DFT results

According to r2SCAN+rVV10, the (130) surface of Ba3Bi2O (Cmcm) has a work function φ of 3.42 eV. According to r²SCAN, the (112̄3) surface of BBeY (P6̄m2, hexagonal) has a work function φ of 2.59 eV. At the r²SCAN level, the (312̄) surface of N₅Sc₂YZr₂ (C2/m, monoclinic) shows a work function φ of 1.85 eV. According to r²SCAN, the (112) surface of Fe₃Ni (P4/mmm, tetragonal) has a work function φ of 4.23 eV. At the PBEsol level, the (211) surface of Ru₂ScTi (Fm3̄m, cubic) shows a work function φ of 3.82 eV. According to r²SCAN, the (110) surface of CuDy₂Rh (Fm3̄m, cubic) has a work function φ of 3.23 eV. At the r²SCAN level, the (001) surface of CaSbZr (I4/mmm, tetragonal) shows a work function φ of 2.24 eV. According to r²SCAN, the (113) surface of MgPt5Si (P4/mmm) has a work function φ of 5.11 eV. According to r2SCAN+rVV10, the (001) surface of tantalum triselenide (TaSe₃) (P2₁/m, monoclinic) has a work function φ of 5.60 eV. According to r2SCAN+rVV10, the (0001) surface of Zr2Te3 (R-3) has a work function φ of 3.51 eV. At the r²SCAN level, the (101) surface of CoHoSi (Pnma, orthorhombic) shows a work function φ of 2.92 eV. At the PBEsol level, the (111) surface of TiPt4Zn2Al (P4/mmm) shows a work function φ of 4.60 eV. At the r²SCAN level, the (001) surface of MgSbZr (P4/nmm, tetragonal) shows a work function φ of 3.80 eV. At the r²SCAN level, the (101̄) surface of Ba₂BiO₆Pb (C2/m, monoclinic) shows a work function φ of 3.93 eV. According to r²SCAN, the (211) surface of HfO₈Pt₆ (Fm3̄m, cubic) has a work function φ of 5.92 eV. According to r²SCAN, the (201) surface of As₂CaPd₄ (P4₂/mnm, tetragonal) has a work function φ of 4.26 eV. At the r²SCAN level, the (111) surface of Si₇Zr₄ (P4̄m2, tetragonal) shows a work function φ of 4.08 eV. According to r²SCAN, the (011) surface of niobium digermanide (NbGe₂) (Fddd, orthorhombic) has a work function φ of 4.38 eV. At the r²SCAN level, the (211) surface of Pt₂TiZn (Fm3̄m, cubic) shows a work function φ of 4.23 eV. According to r²SCAN, the (151) surface of Ta2W3Si10 (C2/m) has a work function φ of 4.44 eV. According to r²SCAN, the (001) surface of Au₂Cd₃ (Cmcm, orthorhombic) has a work function φ of 4.45 eV. At the r²SCAN level, the (10-17) surface of Tc4C (R-3m) shows a work function φ of 4.76 eV. According to PBEsol, the (311) surface of Ga₂LiNb (P4/mmm, tetragonal) has a work function φ of 3.85 eV. According to r2SCAN+rVV10, the (112̄2) surface of Mo₂NbTc₃ (P3̄m1, trigonal) has a work function φ of 4.05 eV. According to r²SCAN, the (011) surface of Al₂Fe₇SiTi₂ (Immm, orthorhombic) has a work function φ of 4.02 eV. At the r²SCAN level, the (0001) surface of Ge₂LiMn₃Te₆ (R3̄m, rhombohedral) shows a work function φ of 3.45 eV. At the PBEsol level, the (001) surface of N₄OTi₄ (I4/m, tetragonal) shows a work function φ of 3.65 eV. According to r2SCAN+rVV10, the (01-18) surface of CsAu3 (R-3m) has a work function φ of 2.39 eV. At the r²SCAN level, the (100) surface of Ir₂Sb₂Sr (P4/nmm, tetragonal) shows a work function φ of 3.84 eV. According to r²SCAN, the (101̄1) surface of CRe₂ (P6₃/mmc, hexagonal) has a work function φ of 5.07 eV. At the r²SCAN level, the (0001) surface of Li5Cu2Si2 (P-3m1) shows a work function φ of 2.79 eV. According to r²SCAN, the (001) surface of B₂Ta₅W₄ (Pmmn, orthorhombic) has a work function φ of 3.96 eV.